Simulation summary

Task: estimate the r²SCAN+U and HSE06 result for Cs2KCrF6 (space group Fm-3m).
Answer: ε(0) 6.3